First-principles data

δ-NbN(100)/Zr3GeO8(001) stack
functional: r²SCAN+rVV10
remark: this method failed a lab check: work of separation
W_sep: 1.78 J/m²

tetragonal PbTiO3(210)/Cu2ZnGeTe4(001) stack
functional: r²SCAN+rVV10
W_sep: 1.13 J/m²
shortest nearest-neighbor distance across the interface: 1.81 Å
dipole-induced potential shift at the interface: -0.818 eV

Zr(0001)/monoclinic Al2O3(100) stack
functional: r²SCAN+rVV10
remark: this method failed a lab check: work of separation
W_sep: 1.31 J/m²

MoO3(100)/rhombohedral MoS2(0001) stack
functional: r²SCAN+rVV10
W_sep: 0.249 J/m²
shortest nearest-neighbor distance across the interface: 3.06 Å
dipole-induced potential shift at the interface: 1.41 eV